Computed values

| compound | space group | case | theory | remark | result | experiment |
|---|---|---|---|---|---|---|
| FeB-type HfSi | Pnma | - | LDA (VWN) | - | DOS within ~0.2 eV of EF 0.225 states/eV per atom | - |
| CoPd | R-3m | - | rSCAN | - | DOS within ~0.2 eV of EF 1.015 states/eV per atom; mean Fermi velocity ⟨vF⟩ 3.905 10⁵ m/s; spin polarization around the Fermi energy -74.11 %; max. atomic spin moment ms 2.113 Bohr magnetons | CoPd (phase not stated): ordered moment = 2 μB (for Co, neutron diffraction) |
| trigonal hafnium titanium niobium nitride (HfTiNbN3) | P3m1, No. 156 | -2.4% biaxial strain in the (0001) plane, other dimensions held | DFT (r2SCAN) | - | DOS within ~0.2 eV of EF 0.380 states/eV per atom | - |
| tetragonal Ni-Pt-Cu-Al compound Ni2PtCuAl2 | P-4m2, No. 115 | at 5 GPa | DFT (r2SCAN) | - | DOS within ~0.2 eV of EF 0.573 states/eV per atom | - |
| hexagonal tungsten vanadium sulfide (WVS4) | P-6m2, No. 187 | +3% shear strain between [0001] and [11-20] | DFT (PBEsol) | - | DOS within ~0.2 eV of EF 0.417 states/eV per atom; spin polarization around the Fermi energy -22.84 %; max. atomic spin moment ms 0.420 Bohr magnetons | - |
| orthorhombic nickel monosilicide | Pnma, No. 62 | -1.2% biaxial strain in the (001) plane | DFT (PBEsol) | - | DOS within ~0.2 eV of EF 0.275 states/eV per atom; energy difference ΔE with respect to the unstrained lattice 3.636 meV per atom; ⟨σ∥⟩ (tension positive) -3.987 GPa | - |
| Fe3CoPtNi | P4mm | +1% biaxial strain in the (001) plane | DFT (r2SCAN) | - | DOS within ~0.2 eV of EF 0.579 states/eV per atom; spin polarization around the Fermi energy -54.35 %; max. atomic spin moment ms 3.109 Bohr magnetons | - |
| monoclinic CSi7 | Pm, No. 6 | -4.5% uniaxial strain along [100] | DFT (r2SCAN) | - | DOS within ~0.2 eV of EF 0.065 states/eV per atom; energy difference ΔE with respect to the unstrained lattice 30.83 meV per atom; uniaxial stress (+ tensile, − compressive) -12.78 GPa | - |
| hexagonal Ti-Nb compound Ti9Nb | P-6m2, No. 187 | +3% uniaxial strain along [0001], other dimensions held | DFT (PBEsol) | - | DOS within ~0.2 eV of EF 1.272 states/eV per atom; energy difference ΔE with respect to the unstrained lattice 7.894 meV per atom; uniaxial stress (+ tensile, − compressive) 5.912 GPa | - |
| tetragonal Si5C3Ge2 | I-4m2, No. 119 | +3% biaxial strain in the (001) plane, other dimensions held | DFT (PBEsol) | - | DOS within ~0.2 eV of EF 0.199 states/eV per atom; energy difference ΔE with respect to the unstrained lattice 20.55 meV per atom; ⟨σ∥⟩ (tension positive) 7.191 GPa | - |
| 1T-platinum(IV) selenide | P-3m1, No. 164 | - | LDA (VWN) | - | DOS within ~0.2 eV of EF 0.258 states/eV per atom | - |
| tetragonal lead hafnium ruthenium oxide (Pb2HfRuO6) | I4/m, No. 87 | +2.4% biaxial strain in the (110) plane, other dimensions held | DFT (PBE) | - | DOS within ~0.2 eV of EF 0.297 states/eV per atom; spin polarization around the Fermi energy -98.20 %; max. atomic spin moment ms 1.425 Bohr magnetons | - |
| cubic Ga4As3N | P-43m, No. 215 | - | DFT (PBEsol) | doubtful | DOS within ~0.2 eV of EF 0.087 states/eV per atom | - |
| tetragonal TaNbCN | P4/mmm, No. 123 | - | DFT-LDA | - | DOS within ~0.2 eV of EF 0.405 states/eV per atom; mean Fermi velocity ⟨vF⟩ 8.541 10⁵ m/s | - |
| HfZrTiN3 | Imm2 | -0.75% biaxial strain in the (001) plane | DFT (PBEsol) | - | DOS within ~0.2 eV of EF 0.372 states/eV per atom; energy difference ΔE with respect to the unstrained lattice 2.201 meV per atom; ⟨σ∥⟩ (tension positive) -4.172 GPa | - |
| hexagonal tantalum niobium carbide (TaNbC2) | P-6m2, No. 187 | - | DFT (r2SCAN) | - | DOS within ~0.2 eV of EF 0.426 states/eV per atom; mean Fermi velocity ⟨vF⟩ 6.301 10⁵ m/s | - |